Calculated properties

Calculations on the protolytic elimination of HF from SiF2(OH)2 + H2O to form SiF(OH)3 in the gas phase with transition-state theory with Eckart tunneling on ωB97M-V//ωB97X-D3(BJ) (remark: this method missed its lab check on rates) yield a log10 of the per-collision reaction probability at 100 °C in the high-pressure limit of -17.8, a log10 of the per-collision reaction probability at 200 °C in the high-pressure limit of -15.2, a log10 of the per-collision reaction probability at 300 °C in the high-pressure limit of -13.5 and a log10 of the per-collision reaction probability at 400 °C in the high-pressure limit of -12.3.

With transition-state theory with Eckart tunneling on ωB97M-V//ωB97X-D3(BJ), we obtain for the gas-phase abstraction WH2Cp2 + CF3 → WHCp2 + CHF3 (remark: not checked against measurements; overstated, as the saddle lies below the reactants; strong spin-orbit coupling is left out) a log10 of the per-collision reaction probability at 100 °C in the high-pressure limit of -3.2, a log10 of the per-collision reaction probability at 200 °C in the high-pressure limit of -3.6, a log10 of the per-collision reaction probability at 300 °C in the high-pressure limit of -3.9 and a log10 of the per-collision reaction probability at 400 °C in the high-pressure limit of -4.1.